compound  symmetry  functional  mean atomic volume [Å³ per atom]
rhombohedral Zr2Hf2MgLi6N8  R-3m, no. 166  r2SCAN meta-GGA  10
B3 beryllium telluride  -  r²SCAN+rVV10  22
MgCdZn2Te4  I-42m  r²SCAN+rVV10  31
triclinic PaO4B  P-1, no. 2  r2SCAN meta-GGA  15